DFT results

[DFT (PBEsol)] orthorhombic Cu2ScGaO4 [Imm2]: calculated bandgap energy = 1.4 eV
[DFT (PBE)] rhombohedral elemental bismuth [R-3m]: direction-averaged Drude plasma frequency = 2.198 eV, basal-plane Drude plasma energy ħω_p = 2.356 eV, ρ_0λ within the basal plane = 76.97 10⁻¹⁶ Ω m²
[PET-MAD-S 1.6 (machine-learned potential)] monoclinic TiGeSi4N8 [Pm]: minimum optical phonon frequency ω_min at the Γ point (imaginary modes negative) = 130.2 cm-1
[MACE-MPA-0 (machine-learned potential)] orthorhombic NiAuSn8 [C222]: modulus of rigidity (Hill average) = 13.45 GPa, E_VRH = 37.23 GPa
[rev-vdW-DF2] WMoSeTe3 [P3m1], +0.5% biaxial strain in the (0001) plane: ε_zz (z normal to the (0001) plane) = -0.248 %
[PET-MAD-S 1.6+D3(BJ) (machine-learned potential)] tetragonal hydrogen [I4/mmm], ε_[001] = -1.2%, uniaxial: E_strained − E_unstrained = 0.000 meV atom⁻¹, uniaxial stress (+ tensile, − compressive) = -0.005 GPa
[HSE06@PBE] tetragonal Pb2GaNbO6 [P4/mmm], +1% equibiaxial strain in (100): calculated smallest valence-to-conduction band gap at the same k-point = 2.812 eV
[DFT (PBE)] trigonal ordered Sn0.5Ge0.25Si0.25 [P3m1]: average DOS within approximately ±0.2 eV of the Fermi level = 0.252 states/eV per atom
[PET-OMat-S+D3(BJ) (machine-learned potential)] orthorhombic ordered PbZr0.5Ti0.5O3 [Imm2], [010]–[001] shear strain: +4.5%: E_strained − E_unstrained = 4.124 meV atom⁻¹, tangential stress = 2.489 GPa
[PBE+D3(BJ)] monoclinic TaVSe5 [Pm] (remark: doubtful: the gap is so narrow that the bands may be inverted): hole conductivity effective mass (directional harmonic mean) = 1.352 m₀
[DFT (PBEsol)] monoclinic Pd2CoNiO4 [P2/m], ε_[001] = -3%, uniaxial: average volume per atom = 10 A^3/atom
[DFT (PBE)] trigonal Nb2Si [P-3m1]: calculated bandgap energy = 0.0 eV
[MS2] rhombohedral GeTiO3 [R-3]: electron effective mass = 1.45 m₀
[AM05] hexagonal Nb5P6 [P6_3/mcm], +1.5% equibiaxial strain in (0001): calculated bandgap energy = 0.0 eV
[DFT (PBE)] orthorhombic TiNbSiGe [Pmmm], +3% axial strain along [001] at fixed cross-section: average DOS within approximately ±0.2 eV of the Fermi level = 0.577 states/eV per atom
[PET-MAD-S 1.6 (machine-learned potential)] cubic zirconium(IV) silicate [F-43m]: bulk modulus = 105 GPa; vs measured: ZrSiO4 (zircon, I41/amd): bulk modulus 227 GPa (single crystal, 298 K, assumed K' of 6.5; data considered anomalous, high-pressure X-ray diffraction)
[PBE+U] Gd12Ni6Pb [Im-3]: average volume per atom = 25 A^3/atom
[r2SCAN meta-GGA] monoclinic Sn5Ge7 [C2], +1.5% equibiaxial strain in (010) (remark: doubtful: the gap is so narrow that the bands may be crossed or inverted): calculated bandgap energy = 0.1 eV
[DFT (PBEsol)] Fe7Co5Ni2 [P2/m], -1% uniaxial strain along [001]: average DOS within approximately ±0.4 eV of the Fermi level = 0.898 states/eV per atom, spin polarization around the Fermi energy = -63.68 %, largest on-site spin moment = 2.677 Bohr magnetons, E_strained − E_unstrained = 0.247 meV atom⁻¹, uniaxial stress (+ tensile, − compressive) = -0.666 GPa
[r2SCAN+D3(BJ)] monoclinic TiPt3SSe7 [Pm], under 2 GPa: longest Se–neighbour distance in the first coordination sphere = 2.711 Å, volume change = -5.492 %
[DFT (PBEsol)] trigonal Sr2TiMoTe6 [P-3m1]: average volume per atom = 29 A^3/atom
[r2SCAN meta-GGA] 4H-SiC [P63mc], started as P63mc (form 2): heat of formation = -0.4 eV/atom; vs measured: formation enthalpy -66.6 kJ/mol (4H)
[DFT (PBE)] tetragonal NbAlC2 [P4/mmm]: bulk modulus = 250 GPa
[rev-vdW-DF2] trigonal ordered WS0.5Se1.5 [P3m1], -2.4% equibiaxial strain in (0001): calculated bandgap energy = 1.0 eV